{"compound": "Li7NbO6", "space_group": "R3", "system": "Ti on Nb's site", "method": "r2SCAN with HSE06 band edges", "remark": "The perfect crystal gains by a distortion that a defect or a carrier set off in another calculation, so it is probably unstable at 0 K, and these numbers are for the undistorted form", "ZPL energy for electron capture by the 0 charge state [eV]": 3.63, "lattice relaxation energy for electron capture by the 0 charge state [eV]": 1.31, "mean phonon energy of the q → q − 1 electron-capture transition with q = 0 [meV]": 68, "lower-bound Huang-Rhys factor for capture of an electron by the defect with charge 0": 19.2, "classical barrier for electron capture by multiphonon emission at a center of charge 0 [eV]": 1.02, "luminescence band maximum for radiative capture of an electron by the defect with charge 0 [eV]": 2.31}
{"compound": "monoclinic K3 Pa1 S6 Sn2", "space_group": "C2/m", "system": "point defect K(Sn), in the growth that favours it most", "method": "r2SCAN+rVV10 with HSE06 band edges", "formation energy (charge 0, Fermi level at VBM) [eV]": 0.74, "formation energy (charge -1, Fermi level at VBM) [eV]": 0.77}
{"compound": "rock-salt BaO", "space_group": "Fm-3m", "method": "r²SCAN", "first-neighbor distance r(Ba–O) [angstrom]": 2.77}
{"compound": "rhombohedral S2 Zr1", "space_group": "R-3m", "system": "(0001)-oriented surface, S termination above Zr, S and S, from the bulk band edges", "method": "HSE", "CBM depth below vacuum [eV]": 5.26}
{"compound": "trigonal In1 Mg2 Sr3", "space_group": "P-3m1", "system": "(10-10)-oriented surface, Sr2MgIn termination above Sr2Mg2", "method": "r²SCAN", "directionally averaged tensile surface stress [N/m]": 0.3}
{"compound": "monoclinic Ge1 S3 Sr1", "space_group": "C2/m", "system": "(11-1)-oriented surface, S termination above S and GeS, from the bulk band edges", "method": "HSE", "IP [eV]": 6.49}
{"compound": "TeO2", "space_group": "Fdd2", "system": "neutral O vacancy, O-rich", "method": "r²SCAN", "E_f (unrelaxed) [eV]": 3.05, "net magnetic moment change Δμ [μ_B]": 0.0}
{"compound": "C15 ZrZn2", "space_group": "Fd-3m", "system": "(100)-oriented surface, a half layer of Zn termination above Zr", "method": "r²SCAN", "E_surf [J/m²]": 1.82}